First-principles data

Compound, Space group, Case, Theory, Remark, Result
K₂H₂Se, C2/c, -, HSE06, doubtful: two programs disagree under PBEsol; without LO-TO splitting, highest zone-center phonon 4246 cm-1
TiNbN₂, Pmm2, -, LDA, doubtful: it includes the strain energy of another functional's geometry, formation energy -1.92 eV/atom
LuWO₄, P2/c, at 15 GPa, r2SCAN, without LO-TO splitting, highest zone-center phonon 893 cm-1
Zr₃S₅Se, Cm, -, r2SCAN+D3(BJ), without LO-TO splitting, highest zone-center phonon 333 cm-1